Computed values

Calculations on the (311) surface plane of Cu3Au-type Ni3In (6.7 Å thick) with DFT (LDA) yield a D(E) averaged from about 0.2 eV below to about 0.2 eV above E_F of 1.508 states/eV per atom, a spin polarization around the Fermi energy of -22.04 % and a highest spin magnetic moment among all atomic sites of 0.224 μB.
With DFT-PBEsol, we obtain for the (11-20) surface of PtNiAgAl3 (P3m1) (5.8 Å film) a D(E) averaged from about 0.2 eV below to about 0.2 eV above E_F of 0.420 states/eV per atom.
With DFT-PBEsol, we obtain for Zr2MnRh (P4/mmm) (remark: doubtful) a D(E) averaged from about 0.2 eV below to about 0.2 eV above E_F of 0.264 states/eV per atom.
Calculations on Sc2Ti2Ge2N (I4/mmm) with r2SCAN+SOC yield a D(E) averaged from about 0.2 eV below to about 0.2 eV above E_F of 0.767 states/eV per atom.
With vdW-DF-cx, we obtain for YGa3 (Pm-3m) a D(E) averaged from about 0.2 eV below to about 0.2 eV above E_F of 0.407 states/eV per atom and an average v_F of 7.667 10⁵ m/s.
With DFT-HSE06, we obtain for the (10-10) surface plane of ScZn2 (P6_3/mmc) (13.5 Å thick) a D(E) averaged from about 0.2 eV below to about 0.2 eV above E_F of 0.515 states/eV per atom.
With DFT-HSE06, we obtain for the (010) surface of CoNiB (Fdd2) (6.9 Å film) a D(E) averaged from about 0.2 eV below to about 0.2 eV above E_F of 0.437 states/eV per atom.
With DFT-HSE06, we obtain for a (110) film of AgCu3 (~8 Å thick ({100} of the parent cubic lattice), outermost Ag replaced by Pt) (remark: doubtful) a D(E) averaged from about 0.2 eV below to about 0.2 eV above E_F of 0.194 states/eV per atom.
Calculations on the (110) surface plane of Hf2MnRh (P4/mmm) (6.7 Å thick) with optB88-vdW yield a D(E) averaged from about 0.2 eV below to about 0.2 eV above E_F of 0.951 states/eV per atom, a spin polarization around the Fermi energy of -47.38 % and a highest spin magnetic moment among all atomic sites of 2.104 μB.
Calculations on PtNiCu3 (Imm2) with PBEsol+SOC yield a D(E) averaged from about 0.2 eV below to about 0.2 eV above E_F of 0.743 states/eV per atom.
With DFT-HSE06, we obtain for PdNiAuIn2 (P3m1) a D(E) averaged from about 0.2 eV below to about 0.2 eV above E_F of 0.333 states/eV per atom.
Calculations on the (11-20) surface plane of La3BiS2 (P-3m1) (4.3 Å thick) with DFT-PBEsol (remark: doubtful) yield a D(E) averaged from about 0.2 eV below to about 0.2 eV above E_F of 0.758 states/eV per atom.
With PBEsol+SOC, we obtain for a sheet of HfZrVS6 (R3) (1-layer) a D(E) averaged from about 0.2 eV below to about 0.2 eV above E_F of 0.565 states/eV per atom, a highest spin magnetic moment among all atomic sites of 1.028 μB and a maximum on-site orbital magnetic moment (absolute value) of 0.020 μB.
With DFT-HSE06, we obtain for the (100) surface plane of Ag3CuIn (Pnma) (7.0 Å thick) a D(E) averaged from about 0.2 eV below to about 0.2 eV above E_F of 0.270 states/eV per atom.
Calculations on the (100) surface plane of RhCo2Pt (I-4m2) (5.5 Å thick) with DFT-PBEsol yield a D(E) averaged from about 0.2 eV below to about 0.2 eV above E_F of 1.706 states/eV per atom and a highest spin magnetic moment among all atomic sites of 1.947 μB.
With vdW-DF3-opt1, we obtain for the (100) surface plane of Y2ZrP3 (I4/mmm) (5.8 Å thick) a D(E) averaged from about 0.2 eV below to about 0.2 eV above E_F of 0.501 states/eV per atom.
Calculations on MoRu6 (C2/m) with optB86b-vdW yield a D(E) averaged from about 0.2 eV below to about 0.2 eV above E_F of 1.087 states/eV per atom.
Calculations on Sr6MgAg (I4/mmm) with DFT-PBEsol yield a D(E) averaged from about 0.2 eV below to about 0.2 eV above E_F of 1.009 states/eV per atom, a Hill shear modulus of 10.65 GPa, an E_VRH of 26.36 GPa, an elastic modulus C11 of 26.95 GPa, an elastic modulus C12 of 11.35 GPa and an elastic modulus C13 of 12.36 GPa.
Calculations on the (101) surface plane of NbV4Mn5 (P4/mmm) (5.6 Å thick) with DFT-PBEsol yield a D(E) averaged from about 0.2 eV below to about 0.2 eV above E_F of 1.000 states/eV per atom.
Calculations on the (110) surface plane of monoclinic V6C5 (C2/m) (12.5 Å thick) with DFT-PBEsol yield a D(E) averaged from about 0.2 eV below to about 0.2 eV above E_F of 0.597 states/eV per atom.
With DFT (LDA), we obtain for Ag4SnSe5 (I4/m) a D(E) averaged from about 0.2 eV below to about 0.2 eV above E_F of 0.391 states/eV per atom.
With DFT-HSE06, we obtain for a (100) film of Ca3Mg2Zn2 (~11 Å thick, indexed on the ordered crystal's axes, outermost Mg replaced by Al) a D(E) averaged from about 0.2 eV below to about 0.2 eV above E_F of 0.590 states/eV per atom.
With DFT-r2SCAN, we obtain for the (001) surface of Zr3Sn (Cmcm) (5.1 Å film) a D(E) averaged from about 0.2 eV below to about 0.2 eV above E_F of 1.154 states/eV per atom.
With DFT (LDA), we obtain for the (110) surface plane of TiNiCuAl (F-43m) (4.2 Å thick) a D(E) averaged from about 0.2 eV below to about 0.2 eV above E_F of 0.813 states/eV per atom.
Calculations on the (110) surface of HfZr4C5 (I4/mmm) (7.0 Å film) with DFT-HSE06 yield a D(E) averaged from about 0.2 eV below to about 0.2 eV above E_F of 0.086 states/eV per atom.
With DFT-HSE06, we obtain for the (11-20) surface plane of Ti6NO2 (P-31m) (5.1 Å thick) a D(E) averaged from about 0.2 eV below to about 0.2 eV above E_F of 0.719 states/eV per atom.
Calculations on the (100) surface plane of PdAuAg4 (C2/m) (8.5 Å thick) with AM05 yield a D(E) averaged from about 0.2 eV below to about 0.2 eV above E_F of 0.298 states/eV per atom.
With DFT-HSE06, we obtain for the (110) surface plane of La2ZnIn (P4/mmm) (8.0 Å thick) a D(E) averaged from about 0.2 eV below to about 0.2 eV above E_F of 0.786 states/eV per atom.
With DFT-PBEsol, we obtain for the (101) surface plane of NaPoSe2 (I4_1/amd) (5.3 Å thick) a D(E) averaged from about 0.2 eV below to about 0.2 eV above E_F of 0.430 states/eV per atom.
With optB88-vdW, we obtain for the (010) surface plane of Ti5WGe2Si2 (Cmmm) (8.7 Å thick) a D(E) averaged from about 0.2 eV below to about 0.2 eV above E_F of 0.859 states/eV per atom.
With DFT-PBEsol, we obtain for a (100) film of RuRh3 (about 8 Å thick, with Fe for the outermost Ru) a D(E) averaged from about 0.2 eV below to about 0.2 eV above E_F of 1.356 states/eV per atom, a spin polarization around the Fermi energy of -1.82 % and a highest spin magnetic moment among all atomic sites of 3.087 μB.
Calculations on HfPdIn (P-62m) with HISS yield a D(E) averaged from about 0.2 eV below to about 0.2 eV above E_F of 0.281 states/eV per atom.